DFT results

Formula, Space group, System, Functional, Remark, Result
MgCu₃B, "Pm-3m, #221", -, HSE06, doubtful: it includes the strain energy of another functional's geometry, formation energy from the elements 0.08 eV atom⁻¹
full-Heusler TaFe₂Al, -, under 16 GPa pressure, PET-MAD-S 1.6+D3(BJ) (machine-learned potential), -, directionally averaged lattice thermal conductivity κL at 300 K 54.14 W/m·K; isotropic average of the lattice thermal conductivity tensor at 300 K in the absence of isotopic disorder 55.12 W/m·K
Bi4O7, P-1, -1.5% biaxial strain in the (100) plane, r2SCAN, -, lowest Γ-point phonon frequency excluding acoustic modes (imaginary reported as negative) 53.25 cm-1; mean electronic dielectric constant ε∞ 6.177; orientationally averaged refractive index in the long-wavelength limit 2.485
BaH₂CdO₂Cl₂, "P3m1, #156", -, HSE06, without LO-TO splitting, highest-frequency Γ mode without LO–TO splitting 3811 cm-1
RuPd, "P-3m1, #164", -, r2SCAN+rVV10, -, formation energy from the elements 0.05 eV atom⁻¹
Ca2Co3Au, R-3m, -2% biaxial strain in the (10-10) plane, HISS, doubtful: this method may have relaxed the cell to another structure than the given one, volume per atom 19.1 A^3/atom
CsCoS₂, "Immm, #71", -, TM, doubtful: it includes the strain energy of another functional's geometry, formation energy from the elements -0.70 eV atom⁻¹
CaNb₂Ir₂, "I4/mmm, #139", -, r2SCAN, -, ρλ along the c-axis 13.36 10⁻¹⁶ Ω m²
ordered Sr₃Si₀.₅Ge₀.₅O, "Imm2, #44", -, r2SCAN, -, unit-cell parameter a 7.112 angstrom; b-axis length 10.09 angstrom; cell length c 7.152 angstrom; density 4.262 g/cm3; average nearest-neighbor distance ⟨dNN⟩ 2.671 angstrom; min. Ge–1NN distance 3.170 angstrom
ruthenium sesquisilicide, "I4/mmm, #139", -, HSE06, -, net spin moment 0.32 Bohr magnetons per atom
ordered Al₁.₅Ga₀.₅SbBi, "Fmm2, #42", "-3% [010] uniaxial strain, lateral dimensions fixed", CAM-B3LYP+SOC, without LO-TO splitting, highest-frequency Γ mode without LO–TO splitting 343 cm-1
Sn₆SiO₈, "F-43m, #216", under 5 GPa pressure, HSE06, -, calculated bandgap 1.64 eV
SiSSe, "Ima2, #46", +2% (010) biaxial strain, LDA, doubtful: it relaxed to a cell whose proportions differ from the given one's by over 8%, volume per atom 25.1 A^3/atom
wurtzite MgTe, P63mc, -, r2SCAN, -, directionally averaged lattice thermal conductivity κL at 300 K 16.53 W/m·K; in-plane (⊥ c) lattice thermal conductivity at 300 K 15.70 W/m·K; κL along the c axis at 300 K 18.18 W/m·K; isotropic average of the lattice thermal conductivity tensor at 300 K in the absence of isotopic disorder 17.50 W/m·K
Ta₂PtPd, "Cmmm, #65", +0.5% (001) biaxial strain, BEEF-vdW, -, lowest Γ-point phonon frequency excluding acoustic modes (imaginary reported as negative) 57.81 cm-1
Ba2Sc2AsP, Imma, -, HISS, -, volume per atom 32.8 A^3/atom
Zr₃N, "P6₃22, #182", -, TM, -, formation energy from the elements -1.01 eV atom⁻¹
KTlI₂, "R3m, #160", +1.5% axial strain in the [11-20] direction, HSE06, -, volume per atom 45.9 A^3/atom
Ga3AlN3Sb, P3m1, -, PBEsol, -, DOS near EF (about ±0.2 eV) 0.160 states/eV per atom
RbPbSbCl₆, "P312, #149", -, r2SCANh, -, calculated minimum direct band gap 3.874 eV
ordered CsSnTe₂.₅S₀.₅, "P1, #1", -, r2SCAN, -, formation energy from the elements -0.63 eV atom⁻¹
germylrubidium, "R3m, #160", using the CsGeH₃ cell parameters, DD-r2SCANH, -, calculated minimum direct band gap 3.375 eV
Cu₂ZrTe₃, "C2/m, #12", under 8 GPa pressure, r2SCAN, -, unit-cell parameter a 19.59 angstrom; b-axis length 3.923 angstrom; cell length c 7.021 angstrom; density 7.458 g/cm3; average nearest-neighbor distance ⟨dNN⟩ 2.576 angstrom; min. Zr–1NN distance 2.747 angstrom
BaPdZnIn, R3m, -, LDA, doubtful: it includes the strain energy of another functional's geometry, formation energy from the elements -0.45 eV atom⁻¹
CoSnSb, "F-43m, #216", -, HSE06, -, volume per atom 19.4 A^3/atom
MgGaAlSe2Te2, P1, -, AK13, -, hole eff. mass (directional harmonic avg.) 1.275 mₑ
ordered CdSe₀.₇₅Te₀.₂₅, "Cmmm, #65", -, HSE06, -, calculated bandgap 0.00 eV
ordered Ga₀.₅Al₀.₅As₀.₇₅Sb₀.₂₅, "Cmm2, #35", -, PBEsol+D3(BJ), doubtful: it includes the strain energy of another functional's geometry, formation energy from the elements -0.22 eV atom⁻¹
GeSi3C3Sn, Cm, +0.5% biaxial strain in the (010) plane, HSE12s, -, calculated bandgap 0.57 eV
NaPbIrH6, F-43m, -, vdW-DF-cx, without LO-TO splitting, highest-frequency Γ mode without LO–TO splitting 1976 cm-1
Cu2CdSiSe4, I-42m, -, optB88-vdW, doubtful: the gap is so narrow that the bands may be inverted, hole eff. mass (directional harmonic avg.) 0.118 mₑ
InAl₂As₂P, "P3m1, #156", -, PBEsol, without LO-TO splitting, highest-frequency Γ mode without LO–TO splitting 381 cm-1